{"compound": "HfSeTe", "space_group": "C2/m, monoclinic", "system": "freestanding sheet, 3-layer slab", "method": "DFT (r2SCAN)", "EA [eV]": 4.88}
{"compound": "Ge3NiPdRu2Si", "space_group": "Cm, monoclinic", "method": "PET-OMat-S (machine-learned potential)", "formation energy [eV per atom]": -0.34}
{"compound": "BiCrF6", "space_group": "R-3, rhombohedral", "system": "neutral vacant F site (VF), 32-atom simulation cell", "method": "GW (G₀W₀@r2SCAN)", "calculated max. energy gap near EF [eV]": 3.451, "calculated highest occupied to lowest unoccupied eigenvalue gap [eV]": 3.451}
{"compound": "Hf2Se2Te4Ti", "system": "freestanding sheet", "method": "r2SCAN+D3(BJ)-ATM", "remark": "doubtful", "mean density of states in a window of roughly ±0.4 eV centred on EF [states/eV per atom]": 0.231}
{"compound": "BaCaGa2Si2", "space_group": "P63/mmc, hexagonal", "system": "neutral Si-on-Ga antisite (SiGa), 36-atom simulation cell", "method": "DFT (r2SCAN)", "mean density of states in a window of roughly ±0.4 eV centred on EF [states/eV per atom]": 0.345}
{"compound": "AsGa6In2P7", "space_group": "R3m, rhombohedral", "system": "substitutional Cd on the Ga site (CdGa) (site 6 of 6), substituted fraction x = 1/18", "method": "DFT (r2SCAN)", "calculated max. energy gap near EF [eV]": 1.155, "calculated highest occupied to lowest unoccupied eigenvalue gap [eV]": 0.000}
{"compound": "GaSiSr", "space_group": "P-6m2, hexagonal", "system": "substitutional Ni on the Ga site (NiGa), substituted fraction x = 1/8", "method": "hybrid DFT (HSE06)", "mean density of states in a window of roughly ±0.4 eV centred on EF [states/eV per atom]": 0.288}
{"compound": "NbSnY(100) slab", "space_group": "P4/nmm, tetragonal", "system": "8.3 Å thick film", "method": "r2SCAN+rVV10", "surface energy σ [J m⁻²]": 1.70}
{"compound": "Ba2LaO6Ta", "space_group": "R-3, rhombohedral", "method": "GW (G₀W₀@PBE)", "calculated max. energy gap near EF [eV]": 5.018, "calculated highest occupied to lowest unoccupied eigenvalue gap [eV]": 5.018}
{"compound": "CaIn3Sc2(101) slab", "space_group": "P4/mmm, tetragonal", "system": "13.6 Å thick film", "method": "DFT (r2SCAN)", "average distance from each atom to its closest neighbor [Å]": 3.072, "vertical distance between the film's topmost and bottommost nuclei [Å]": 12.18, "shortest nearest-neighbor distance [Å]": 2.926}
{"compound": "Sn2Se3S", "system": "sheet", "method": "DFT (r2SCAN)", "remark": "doubtful: the cell and its end members may not have kept one structure", "E_mix (reference: SnS2 and SnSe2 sheets of the same type) [meV per atom]": 5.159}
{"compound": "Cl2PtTe", "system": "freestanding sheet", "method": "hybrid DFT (HSE06)", "EA [eV]": 4.75}
{"compound": "B2 ruthenium aluminide", "system": "substitutional Hf on the Al site (HfAl), substituted fraction x = 1/16", "method": "DFT (r2SCAN)", "mean density of states in a window of roughly ±0.4 eV centred on EF [states/eV per atom]": 0.721}
{"compound": "I6Na2Tc", "space_group": "R-3, rhombohedral", "system": "freestanding sheet, 2-layer slab", "method": "DFT (r2SCAN)", "mean density of states in a window of roughly ±0.2 eV centred on EF [states/eV per atom]": 1.119}
{"compound": "Fe11Si5", "space_group": "Pm-3m, cubic", "system": "substitutional Pb on the Si site (PbSi) (site 3 of 3), substituted fraction x = 1/10", "method": "DFT (PBEsol)", "mean density of states in a window of roughly ±0.4 eV centred on EF [states/eV per atom]": 0.819, "spin polarization P close to the Fermi level [%]": 32.72, "net spin magnetic moment per cell [Bohr magnetons]": 24.86, "maximum local spin moment [Bohr magnetons]": 2.634}
{"compound": "Au2GaSn2(010) slab", "space_group": "Cmc21, orthorhombic", "system": "19.4 Å thick film", "method": "DFT-LDA", "remark": "doubtful: it includes the strain energy of another functional's geometry", "surface energy σ [J m⁻²]": 0.60}
{"compound": "Ag3Ca4PdZn2", "space_group": "C2, monoclinic", "method": "hybrid DFT (HSE06)", "mean density of states in a window of roughly ±0.4 eV centred on EF [states/eV per atom]": 0.444, "enthalpy of mixing ΔH_mix from the Immm end members Ca2Pd2Zn and Ca2Ag2Zn [meV per atom]": 7.639}
{"compound": "Ir2La7Te2", "space_group": "Imm2, orthorhombic", "system": "neutral vacant La site (VLa) (site 1 of 4), 33-atom simulation cell", "method": "DFT (PBEsol)", "mean density of states in a window of roughly ±0.4 eV centred on EF [states/eV per atom]": 1.036}
{"compound": "Au2Ge2MgSr(11-20) slab", "space_group": "P-3m1, trigonal", "system": "8.9 Å thick film", "method": "DFT (r2SCAN)", "average distance from each atom to its closest neighbor [Å]": 2.714, "vertical distance between the film's topmost and bottommost nuclei [Å]": 6.976, "shortest nearest-neighbor distance [Å]": 2.548}
{"compound": "As2Ga3In2N3(010) slab", "space_group": "Cm, monoclinic", "system": "3.6 Å thick film", "method": "HISS", "remark": "doubtful: it includes the strain energy of another functional's geometry", "surface energy σ [J m⁻²]": 0.41}
{"compound": "Ti2VO6", "space_group": "P42/mnm", "method": "r2SCAN0", "calculated highest occupied to lowest unoccupied eigenvalue gap [eV]": 3.482, "maximum local spin moment [Bohr magnetons]": 0.861}
{"compound": "ordered Sn0.4Ge0.6", "space_group": "I41, tetragonal", "method": "optB88-vdW", "mean density of states in a window of roughly ±0.4 eV centred on EF [states/eV per atom]": 0.070}
{"compound": "Ca3LaSr2Te6", "space_group": "C2/m, monoclinic", "method": "DFT (PBEsol)", "mean density of states in a window of roughly ±0.4 eV centred on EF [states/eV per atom]": 0.276}
{"compound": "Cd2CuGaS4(010) slab", "space_group": "Cm, monoclinic", "system": "7.8 Å thick film", "method": "hybrid DFT (HSE06)", "surface energy σ [J m⁻²]": 0.28}
{"compound": "SiSe2", "space_group": "P-4m2", "system": "sheet, 3 layers", "method": "DFT-LDA", "hole effective mass (harmonic mean over directions) [m0]": 0.530}
{"compound": "Co2Fe6NiPt", "space_group": "P4mm, tetragonal", "system": "substitutional Mn on the Fe site (MnFe) (next to 4 Fe and 4 Ni), 16.7% Mn substitution", "method": "hybrid DFT (HSE06)", "mean density of states in a window of roughly ±0.4 eV centred on EF [states/eV per atom]": 0.317, "spin polarization P close to the Fermi level [%]": -38.65, "net spin magnetic moment per cell [Bohr magnetons]": 23.89, "maximum local spin moment [Bohr magnetons]": 3.548}
{"compound": "Al3As2Ga2N3", "space_group": "C2, monoclinic", "method": "hybrid DFT (HSE06)", "mean bond length at the Ga site for 2-fold coordination [Å]": 2.022, "mean bond length at the Al site for 2-fold coordination [Å]": 1.922}
{"compound": "HfSSe3Sn", "space_group": "P1, triclinic", "system": "substitutional Sb on the Se site (SbSe) (site 2 of 3), substituted fraction x = 1/18", "method": "rVV10", "lattice constant a [Å]": 6.681, "b-axis length [Å]": 7.242, "lattice parameter c [Å]": 7.185, "change in average atomic volume [%]": 2.240}
{"compound": "BiIn2Ni8", "space_group": "P4/mmm, tetragonal", "system": "substitutional Co on the Ni site (CoNi) (site 2 of 3), substituted fraction x = 1/32", "method": "DFT (PBEsol)", "mean density of states in a window of roughly ±0.4 eV centred on EF [states/eV per atom]": 0.995, "spin polarization P close to the Fermi level [%]": -13.08, "net spin magnetic moment per cell [Bohr magnetons]": 3.112}
{"compound": "SnPt3S2Se6", "space_group": "Pm", "system": "sheet, 1 layer", "method": "rVV10", "remark": "doubtful", "EA [eV]": 4.87}
{"compound": "Ca2HfN4Ta", "space_group": "P2/m, monoclinic", "system": "substitutional C on the N site (CN) (next to 3 Ca, 2 Hf and 1 Ta), substituted fraction x = 1/16", "method": "r2SCAN+SOC", "mean density of states in a window of roughly ±0.4 eV centred on EF [states/eV per atom]": 0.167}
{"compound": "KSe2Tl(100) slab", "space_group": "I4/mcm, tetragonal", "system": "12.0 Å thick film", "method": "r2SCAN+D3(BJ)-ATM", "surface energy σ [J m⁻²]": 0.33}